First-principles data

* La₆As₂SeS₃ (space group C2/m): r²SCAN+rVV10 interband ε2 (3 eV) 4.7, interband ε2 (5 eV) 6.2